Computed values

famatinite Cu₃SbS₄ [I-42m], biaxial ε∥ = +1.6%, (100) plane / PBEsol / lowest q = 0 optical phonon frequency ν_opt (minus sign if imaginary) 75.78 cm-1